the (110) Ra₂SrPtO₆ surface (space group Fm3̄m) (film 9.1 angstroms in thickness) was studied in HSE06, where its theoretical Eg equals 0.0 eV.
InGeTe₃ (space group P3̄1m) was studied in PET-OMat-S+D3(BJ) (machine-learned potential), where its elastic modulus C44 equals 11.06 GPa and its Poisson's ratio (Voigt–Reuss–Hill average) equals 0.248.
A neutral Se-on-S antisite (site 3 of 3) in W₃MoS₆Se₂ (space group P6̄m2) (36-atom supercell, elemental reference states) was studied in HSE06 (remark: doubtful: it includes the strain energy of another functional's geometry), where its ΔEf equals 0.3 eV.
Within r2SCAN, a sheet of TaSn₃S₄Se₄ (space group Pm) (3 monolayers) (remark: doubtful) is found to have a DOS near EF (about ±0.2 eV) of 0.220 states/eV per atom.